First-principles data

Within r2SCAN meta-GGA, NaH2I (Pmmn, #59) (remark: doubtful: two programs disagree under PBEsol) is found to have a unit-cell parameter c of 10.56 Å and a mean bond length between the Na site and its 14 nearest neighbours of 3.878 Å.

WVTe4 (P-6m2) was studied in r2SCAN+rVV10 (remark: doubtful: two programs disagree under rVV10), where its unit-cell parameter c equals 14.08 Å.

sodium wolframate (Na2WO4) (I-42m, #121) was studied in r2SCAN meta-GGA (remark: doubtful: two programs disagree under PBEsol), where its unit-cell parameter c equals 8.299 Å.

Within DFT (PBEsol), Cu2S (Cmcm) (remark: doubtful) is found to have a unit-cell parameter c of 6.986 Å.

Within r2SCAN meta-GGA, 211 MAX phase vanadium aluminium carbide (-0.5% biaxial strain in the (10-10) plane) is found to have a unit-cell parameter c of 13.05 Å, a crystal density of 4.984 g/cm3, a mean nearest-neighbour distance of 2.181 Å, a shortest V–neighbor distance in the first coordination shell of 2.005 Å, a largest V–ligand distance in the first coordination shell of 2.011 Å and an εzz (z normal to the (10-10) plane) of 0.281 %. Measurements on unstrained V2AlC (MAX phase, P63/mmc) find a = 2.91, c = 13.19 Å. Measurements on unstrained V2AlC (P63/mmc) find a density of 4.87 g/cm³ (theoretical density from lattice parameters).

ZnInAlS4 (I-4) (+1.5% biaxial strain in the (100) plane) was studied in r2SCAN meta-GGA, where its unit-cell parameter c equals 10.57 Å, its crystal density equals 3.457 g/cm3, its mean nearest-neighbour distance equals 2.307 Å, its shortest Zn–neighbor distance in the first coordination shell equals 2.349 Å, its largest Zn–ligand distance in the first coordination shell equals 2.351 Å and its εzz (z normal to the (100) plane) equals -1.643 %.

InAgRbF6 (C2, #5) was studied in r2SCAN meta-GGA (remark: doubtful: two programs disagree under PBEsol), where its unit-cell parameter c equals 5.933 Å.

Within r2SCAN meta-GGA, LaAg3Al2 (Cmmm) is found to have a unit-cell parameter c of 4.498 Å, a crystal density of 7.093 g/cm3 and a mean nearest-neighbour distance of 2.815 Å.

Within r2SCAN meta-GGA, CaIr2SiGe (I4mm) (-1% biaxial strain in the (100) plane) is found to have a unit-cell parameter c of 10.07 Å, a crystal density of 10.24 g/cm3, a mean nearest-neighbour distance of 2.536 Å, a shortest Si–neighbor distance in the first coordination shell of 2.351 Å, a largest Si–ligand distance in the first coordination shell of 2.513 Å and an εzz (z normal to the (100) plane) of 0.644 %.

Pb2RbCsF6 (Pm, #6) was studied in DFT (PBEsol) (remark: doubtful), where its unit-cell parameter c equals 8.209 Å.

Within r2SCAN meta-GGA, Ga4AlP3As2 (R3m) (-3% biaxial strain in the (10-10) plane) is found to have a unit-cell parameter c of 46.56 Å, a crystal density of 4.470 g/cm3, a mean nearest-neighbour distance of 2.338 Å, a shortest Ga–neighbor distance in the first coordination shell of 2.312 Å, a largest Ga–ligand distance in the first coordination shell of 2.408 Å and an εzz (z normal to the (10-10) plane) of 1.835 %.

Within DFT (PBEsol), PbVO2 (R-3m, #166) (-2% uniaxial strain along [11-20]) is found to have a unit-cell parameter c of 20.72 Å, a crystal density of 8.502 g/cm3, a mean nearest-neighbour distance of 2.133 Å, a shortest Pb–neighbor distance in the first coordination shell of 2.492 Å, a largest Pb–ligand distance in the first coordination shell of 2.492 Å and an average transverse strain of 0.768 %.